V4TiC5 (R-3m), at 6 GPa; MN15-L; mean density of states in a window of roughly ±0.2 eV centred on E$_F$: 0.339 states/eV per atom
strontium hafnium zirconium phosphide Sr$_2$HfZrP$_4$ (P$\bar{1}$); MACE-MPA-0 (machine-learned potential); aggregate shear-wave velocity V$_S$: 3.091 km/s; θ$_D$^el: 358.9 K
indium gallium aluminum antimonide InGaAlSb$_3$ (Cm); SevenNet-0 (machine-learned potential); cell volume per atom: 32.2 Å³ per atom
PbSi$_6$CGe$_6$ (Cm), +1% isotropic strain within the (001) plane; PET-OMAD-S (machine-learned potential); strain energy: 1.878 meV per atom; mean in-plane normal stress in the tension-positive convention: 1.487 GPa
Ta-Nb-Ru-Co compound Ta$_2$Nb$_2$Ru$_5$Co (P$\bar{1}$); BEEF-vdW (remark: doubtful: it includes the strain energy of another functional's geometry); energy relative to the Cm ordering with 80% unlike pairs: -0.104 meV per atom
Ce-Fe-Sn compound Ce$_3$FeSn (Pm$\bar{3}$m); PET-OMat-S (machine-learned potential); longitudinal wave velocity of the polycrystalline aggregate: 3.388 km/s; aggregate shear-wave velocity V$_S$: 1.609 km/s; θ$_D$^el: 181.6 K
iridium cobalt nickel germanide IrCo$_3$Ni$_4$Ge$_4$ (P3m1); r2SCAN meta-GGA; mean density of states in a window of roughly ±0.4 eV centred on E$_F$: 0.583 states/eV per atom; spin polarisation near the Fermi level: -24.26 %; largest atomic spin magnetic moment: 1.471 Bohr magnetons
ScB$_3$N$_4$ (P$\bar{4}$3m), chemically ordered, P$\bar{4}$3m; HSE06 hybrid DFT; absorption edge at α = 10 μm⁻¹: 4.944 eV; optical reflectivity at a wavelength of 589 nm: 15.80 %; refractive index at a wavelength of 589 nm: 2.319; imaginary part of the refractive index at 589 nm: 0.000; refractive index at a wavelength of 193 nm: 3.267; imaginary part of the refractive index at 193 nm: 0.598
Sr-Ni-Ag compound Sr$_2$NiAg (P6$_3$/mmc), at the lattice parameters of Sr$_2$NiCu; r2SCAN meta-GGA; single-crystal elastic constant C33: 48.40 GPa; single-crystal elastic constant C44: 4.47 GPa; Poisson's ratio from the Hill-averaged bulk and shear moduli: 0.387; longitudinal wave velocity of the polycrystalline aggregate: 3.318 km/s; aggregate shear-wave velocity V$_S$: 1.424 km/s; θ$_D$^el: 154.2 K
Pb2Y2ZnW2O12 (R-3), +1% biaxial strain in the (0001) plane; r2SCAN meta-GGA; electron effective mass: 1.82 m₀
Ce2Ru2Al2C (C2/m); HSE03; mean density of states in a window of roughly ±0.2 eV centred on E$_F$: 0.500 states/eV per atom; spin polarisation near the Fermi level: 0.59 %; largest atomic spin magnetic moment: 0.944 Bohr magnetons
In-Pb compound In$_7$Pb$_5$ (Pmm2), +2.25% biaxial strain parallel to (001), zero out-of-plane strain; r²SCAN+SOC; theoretical VBM–CBM gap: 0.00 eV